Calculated properties

Crystal; System; Theory; Remark; Result
bare NiSi(010), in the setting Pnma, whose b is the shortest axis; "C atom (bonded to 3 H and C; one of 2 alike) of intact adsorbed iPrOH, coverage 0.89 per nm²"; r2SCAN ΔSCF on r2SCAN+rVV10 geometries; "not checked against measurements; the thin slab distorts; the surface is metastable, as it has a lower form"; initial-state part of the C 1s shift (relative to C bonded to 3 H and C in gaseous iPrOH, a mean over 2 such atoms, after adding the adsorbate-free surface's work function) 1.42 eV
Si(100)-(2×1):H with H–Si–Si–H dimers; "C atom (in C4H12N2Sb; bonded to 3 H and N; one of 4 alike) of the adsorbed product of the step Si-H* + Sb(NMe2)3 → Si-Sb(NMe2)2* + HNMe2, areal coverage of 0.85 per square nanometer"; r2SCAN ΔSCF on r2SCAN+rVV10 geometries; "not checked against measurements; the product may have lower forms"; initial-state part of the C 1s shift (relative to C bonded to 3 H and N in gaseous Sb(NMe2)3) 0.42 eV
bare hexagonal La2O3(0001); C atom (bonded to O and 2 C, and to O of the surface) of intact adsorbed hexafluoroacetylacetone (enol), coverage 0.83 per nm²; r2SCAN ΔSCF on r2SCAN+rVV10 geometries; not checked against measurements; initial-state part of the C 1s shift (relative to C bonded to O and 2 C in gaseous Hhfac, 1.23, 1.43 and 1.54 Å from its heavy neighbours) -0.25 eV
CoSi2(111) (bare, Si-Co-Si termination); "C atom (in a molecule with no bond to the surface; bonded to 2 H, C and Ga; one of 3 alike) of intact adsorbed GaEt3, areal coverage of 0.91 per square nanometer"; r2SCAN ΔSCF on r2SCAN+rVV10 geometries; "not checked against measurements; at best metastable, as a reacted form is lower"; initial-state part of the C 1s shift (relative to C bonded to 2 H, C and Ga in gaseous GaEt3, after adding the adsorbate-free surface's work function) 0.20 eV
amorphous HfO2 with 6.7 OH per nm²; C atom (bonded to 2 H and 2 F) of intact adsorbed CH2F2, coverage 0.84 per nm²; r2SCAN ΔSCF on r2SCAN+rVV10 geometries; "not checked against measurements; one small patch, and a learned potential made the glass"; ΔE_initial(C 1s) relative to C bonded to 2 H and 2 F in CH2F2(g) 0.21 eV
Mo(110) slab with a p(2×1) array of O adatoms in threefold-coordinated hollows (½ monolayer); "C atom (in C6H6, which has no bond to the surface; bonded to H and 2 C; one of 6 alike) of reacted (benzene)(1,3-cyclohexadiene)ruthenium (split into C6H8Ru (on Mo and O) and C6H6 (with no bond to the surface)), areal coverage of 0.89 per square nanometer"; r2SCAN ΔSCF on r2SCAN+rVV10 geometries; "not checked against measurements; other products may be lower"; initial-state part of the C 1s shift (relative to C bonded to H, 2 C and Ru in gaseous Ru(C6H6)(chd), a mean over 6 such atoms, after adding the adsorbate-free surface's work function) 0.58 eV
clean (100) facet of the cubic polymorph of TaN (distorted structure); "C atom (bonded to H, 2 C and Zr; one of 5 alike) of intact adsorbed ZrCp(NMe2)3, areal coverage of 0.65 per square nanometer"; r2SCAN ΔSCF on r2SCAN+rVV10 geometries; "not checked against measurements; the thin slab distorts; the surface is metastable, as it has a lower form; the slab is probably too thin, so it may be 0.4 eV off"; initial-state part of the C 1s shift (relative to C bonded to H, 2 C and Zr in gaseous ZrCp(NMe2)3, after adding the adsorbate-free surface's work function) 0.88 eV
bare Ge(100) slab with p(2×2) dimer buckling; C atom (bonded to H, 2 C and Pt) of intact adsorbed Pt(MeCp)Me3, areal coverage of 0.78 per square nanometer; r2SCAN ΔSCF on r2SCAN+rVV10 geometries; "not checked against measurements; partly dissociated, with a bond stretched by over 18%; at best metastable, as a reacted form is lower"; initial-state part of the C 1s shift (relative to C bonded to H, 2 C and Pt in gaseous Pt(MeCp)Me3, 1.42, 1.43 and 2.33 Å from its heavy neighbours) 0.75 eV